DFT results

When LaYGaSn [Amm2] is calculated with r²SCAN, the net magnetization is 0.0 μB/atom. We ran r2SCAN+rVV10 on SrAgCrTe3 [#11] and found that its 44 component of the elastic stiffness tensor in Voigt notation is 23.5 GPa, its 55 component of the elastic stiffness tensor in Voigt notation is 13.3 GPa, its 66 component of the elastic stiffness tensor in Voigt notation is 36.6 GPa, its 15 component of the elastic stiffness tensor in Voigt notation is -7.6 GPa, its 25 component of the elastic stiffness tensor in Voigt notation is -3.8 GPa and its 35 component of the elastic stiffness tensor in Voigt notation is 7.8 GPa. We ran r²SCAN on Na2Al(OH)4Cl [#129] and found that its energy separation ΔE to the next valence band is 0.21 eV. We ran r²SCAN on Pa2FePt3Si4 [#115] and found that its Fermi-level density of states is 0.35 per eV per atom. We ran r²SCAN on Gd3InO6 [#148] and found that its mean atoms-in-molecules (AIM) basin volume for Gd is 15.3 Å³, its mean atoms-in-molecules (AIM) basin volume for In is 11.9 Å³ and its mean atoms-in-molecules (AIM) basin volume for O is 15.5 Å³. We ran r2SCAN+rVV10 on K3CeP2S8 [#14] and found that its mean atoms-in-molecules (AIM) basin volume for K is 21.8 Å³, its mean atoms-in-molecules (AIM) basin volume for Ce is 19.9 Å³, its mean atoms-in-molecules (AIM) basin volume for P is 9.8 Å³ and its mean atoms-in-molecules (AIM) basin volume for S is 31.8 Å³. When BaNp6F25 [#166] is calculated with r2SCAN+U, the intraband plasma frequency is 0.47 eV, the RMS Fermi velocity is 0.57 ×10⁵ m/s, the ρλ is 142 ×10⁻¹⁶ Ω m², the minimum plasma frequency is 0.31 eV, the ωp,max is 0.68 eV and the resistivity × MFP along the best axis is 73.7 ×10⁻¹⁶ Ω m². We ran r2SCAN+rVV10 on Y6Te3Se2 [#166] and found that its bulk modulus B is 68 GPa.